Within DFT-LDA, SnCoAg2O4 [C2/m] (spins antiparallel between neighbouring (001) planes) (remark: doubtful: it includes the strain energy of another functional's geometry) is found to have an energy relative to the ferromagnetically initialized state of -4.41 meV per Co atom.